First-principles data

Task: estimate the LDA result for Ga₂Se₂S₃ in No. 12.
Answer: hole mass (harmonic mean over directions) 0.290 m_e and highest zone-centre vibration of the computed cell 359.4 cm⁻¹

Q: What does r²SCAN give for SbAsO₄ in No. 109?
A: The hole mass (harmonic mean over directions) is 0.870 m_e.

Task: estimate the mBEEF result for Rb2SF4Cl2 in I4/m.
Answer: hole mass (harmonic mean over directions) 2.114 m_e

Task: estimate the r²SCAN result for Ca₂GeSiN₄ in No. 82 (remark: doubtful).
Answer: hole mass (harmonic mean over directions) 1.091 m_e

Task: estimate the vdW-DF-C09 result for Na₂SiP₂ in No. 72.
Answer: hole mass (harmonic mean over directions) 1.113 m_e

Task: estimate the MVS result for beta-SrAl₂O₄ in No. 182 (remark: doubtful).
Answer: hole mass (harmonic mean over directions) 2.095 m_e

Task: estimate the PBEsol result for Cd2MgSeTe2 in C2.
Answer: hole mass (harmonic mean over directions) 0.424 m_e, shear modulus (Hill average) 18.68 GPa, Young's modulus (Hill average) 49.62 GPa, Poisson's ratio (Hill average) 0.328 and longitudinal speed of sound in a polycrystal 3.497 km/s

Task: estimate the r2SCAN+SOC result for KIrS2 in P-3m1.
Answer: hole mass (harmonic mean over directions) 1.074 m_e

Task: estimate the HSE12 result for Zn₂TeSe in No. 8.
Answer: hole mass (harmonic mean over directions) 0.394 m_e, shear modulus (Hill average) 10.16 GPa, Young's modulus (Hill average) 27.96 GPa, highest zone-centre vibration of the computed cell 234.1 cm⁻¹, Poisson's ratio (Hill average) 0.376 and longitudinal speed of sound in a polycrystal 3.347 km/s

Q: What does PBEsol give for BaCaPBr in No. 166 (remark: doubtful)?
A: The hole mass (harmonic mean over directions) is 5.101 m_e.

Task: estimate the r²SCAN result for Cs3SO4Br in P-43m (remark: doubtful).
Answer: hole mass (harmonic mean over directions) 7.758 m_e

Task: estimate the TPSS result for Cd₂MgS₂Te in No. 44 (remark: doubtful).
Answer: hole mass (harmonic mean over directions) 0.384 m_e

Task: estimate the PBEsol result for LaInSe2 in R3m.
Answer: hole mass (harmonic mean over directions) 0.289 m_e, shear modulus (Hill average) 14.17 GPa, Young's modulus (Hill average) 37.62 GPa, elastic constant C11 57.75 GPa and elastic constant C12 28.13 GPa

Task: estimate the r²SCAN result for Be₄Zn₄S₅Se₃ in No. 160.
Answer: hole mass (harmonic mean over directions) 0.512 m_e

Task: estimate the mBEEF result for AsP₃Te₆ in No. 8 (remark: doubtful: the gap is so narrow that the bands may be inverted).
Answer: hole mass (harmonic mean over directions) 0.145 m_e

Q: What does HLE16 give for BeCdSSe in No. 160?
A: The hole mass (harmonic mean over directions) is 0.578 m_e.